{"compound": "aqueous B–N hydrolysis (cluster: B(OH)2-NHSiH3, model for: SiBN, reagent: H2O, assisting species: H3PO4)", "system": "3 added explicit waters, c(etchant) = 1 mol/L, along the associative path", "method": "ωB97M-V/C-PCM//B3LYP-D4", "remark": "this method missed its lab check; in ωB97M-V/SMD it lies below a neighboring minimum, so is no barrier from that side", "Gibbs energy of the second transition state relative to the separated reactants (H transfer, 25 °C) [kJ/mol]": 26.0}